DFT results

We ran r2SCAN on PuNi4Cd (F-43m) and found that its intensity reflection coefficient at 450 nm is 50 %, its intensity reflection coefficient at 550 nm is 56 %, its intensity reflection coefficient at 633 nm is 58 % and its intensity reflection coefficient at 650 nm is 58 %. We ran r2SCAN on SrPtGe2 (Cmcm) and found that its intensity reflection coefficient at 450 nm is 43 %, its intensity reflection coefficient at 550 nm is 42 %, its intensity reflection coefficient at 633 nm is 46 % and its intensity reflection coefficient at 650 nm is 47 %. When CoAuSn4 (P4/mmm) is calculated with r2SCAN, the intensity reflection coefficient at 450 nm is 61 %, the intensity reflection coefficient at 550 nm is 61 %, the intensity reflection coefficient at 633 nm is 59 % and the intensity reflection coefficient at 650 nm is 60 %. When Pt7Sn (Fm-3m) is calculated with r2SCAN, the intensity reflection coefficient at 450 nm is 60 %, the intensity reflection coefficient at 550 nm is 67 %, the intensity reflection coefficient at 633 nm is 67 % and the intensity reflection coefficient at 650 nm is 67 %. We ran r2SCAN on CoSn4 (P3121) and found that its intensity reflection coefficient at 450 nm is 67 %, its intensity reflection coefficient at 550 nm is 66 %, its intensity reflection coefficient at 633 nm is 64 % and its intensity reflection coefficient at 650 nm is 64 %. We ran r2SCAN on Gd3ScO (Pm-3m) and found that its intensity reflection coefficient at 450 nm is 49 %, its intensity reflection coefficient at 550 nm is 54 %, its intensity reflection coefficient at 633 nm is 57 % and its intensity reflection coefficient at 650 nm is 57 %. When Mg2Ga13 (R-3m) is calculated with r2SCAN, the intensity reflection coefficient at 450 nm is 74 %, the intensity reflection coefficient at 550 nm is 74 %, the intensity reflection coefficient at 633 nm is 73 % and the intensity reflection coefficient at 650 nm is 72 %. When ScRuGe (P-62m) is calculated with r2SCAN, the intensity reflection coefficient at 450 nm is 49 %, the intensity reflection coefficient at 550 nm is 45 %, the intensity reflection coefficient at 633 nm is 54 % and the intensity reflection coefficient at 650 nm is 55 %. We ran r2SCAN on V4Mn3Ir (Pmmm) and found that its intensity reflection coefficient at 450 nm is 50 %, its intensity reflection coefficient at 550 nm is 50 %, its intensity reflection coefficient at 633 nm is 54 % and its intensity reflection coefficient at 650 nm is 55 %. We ran r2SCAN on CaIrGe2 (Cmcm) and found that its intensity reflection coefficient at 450 nm is 41 %, its intensity reflection coefficient at 550 nm is 45 %, its intensity reflection coefficient at 633 nm is 44 % and its intensity reflection coefficient at 650 nm is 44 %. We ran r2SCAN on V5CrMn4 (P4/mmm) and found that its intensity reflection coefficient at 450 nm is 51 %, its intensity reflection coefficient at 550 nm is 48 %, its intensity reflection coefficient at 633 nm is 47 % and its intensity reflection coefficient at 650 nm is 48 %. When Mg2IrAl3 (R-3m) is calculated with r2SCAN, the intensity reflection coefficient at 450 nm is 55 %, the intensity reflection coefficient at 550 nm is 63 %, the intensity reflection coefficient at 633 nm is 64 % and the intensity reflection coefficient at 650 nm is 64 %. When La2CuSiN (P21/m) is calculated with r2SCAN, the intensity reflection coefficient at 450 nm is 36 %, the intensity reflection coefficient at 550 nm is 32 %, the intensity reflection coefficient at 633 nm is 36 % and the intensity reflection coefficient at 650 nm is 36 %. When V2N (divanadium nitride) (Pbcn) is calculated with r2SCAN, the intensity reflection coefficient at 450 nm is 55 %, the intensity reflection coefficient at 550 nm is 58 %, the intensity reflection coefficient at 633 nm is 59 % and the intensity reflection coefficient at 650 nm is 59 %. We ran r2SCAN on Sc6Ge5 (Ibam) and found that its intensity reflection coefficient at 450 nm is 48 %, its intensity reflection coefficient at 550 nm is 49 %, its intensity reflection coefficient at 633 nm is 52 % and its intensity reflection coefficient at 650 nm is 51 %. We ran r2SCAN on TiAl3-type Pd3Tl (I4/mmm) and found that its intensity reflection coefficient at 450 nm is 54 %, its intensity reflection coefficient at 550 nm is 61 %, its intensity reflection coefficient at 633 nm is 63 % and its intensity reflection coefficient at 650 nm is 64 %. When Ti4SiP (P4/mcc) is calculated with r2SCAN, the intensity reflection coefficient at 450 nm is 51 %, the intensity reflection coefficient at 550 nm is 53 %, the intensity reflection coefficient at 633 nm is 54 % and the intensity reflection coefficient at 650 nm is 55 %. We ran r²SCAN+rVV10 on LaAc2ThP4 (P2/m) and found that its intensity reflection coefficient at 450 nm is 29 %, its intensity reflection coefficient at 550 nm is 31 %, its intensity reflection coefficient at 633 nm is 32 % and its intensity reflection coefficient at 650 nm is 31 %. When skutterudite TbRu4P12 is calculated with r2SCAN, the intensity reflection coefficient at 450 nm is 43 %, the intensity reflection coefficient at 550 nm is 44 %, the intensity reflection coefficient at 633 nm is 45 % and the intensity reflection coefficient at 650 nm is 45 %. When ScRe2 (P63/mmc) is calculated with r2SCAN, the intensity reflection coefficient at 450 nm is 54 %, the intensity reflection coefficient at 550 nm is 63 %, the intensity reflection coefficient at 633 nm is 64 % and the intensity reflection coefficient at 650 nm is 64 %. We ran r2SCAN on PtInGe (C2/m) and found that its intensity reflection coefficient at 450 nm is 52 %, its intensity reflection coefficient at 550 nm is 55 %, its intensity reflection coefficient at 633 nm is 58 % and its intensity reflection coefficient at 650 nm is 58 %. When AuZn8Ga2 (C2/m) is calculated with r2SCAN, the intensity reflection coefficient at 450 nm is 79 %, the intensity reflection coefficient at 550 nm is 77 %, the intensity reflection coefficient at 633 nm is 76 % and the intensity reflection coefficient at 650 nm is 76 %. We ran r2SCAN on La4In2O (I4/mmm) and found that its intensity reflection coefficient at 450 nm is 47 %, its intensity reflection coefficient at 550 nm is 47 %, its intensity reflection coefficient at 633 nm is 50 % and its intensity reflection coefficient at 650 nm is 51 %. We ran r2SCAN on Rh7Te (Fm-3m) and found that its intensity reflection coefficient at 450 nm is 71 %, its intensity reflection coefficient at 550 nm is 73 %, its intensity reflection coefficient at 633 nm is 74 % and its intensity reflection coefficient at 650 nm is 74 %.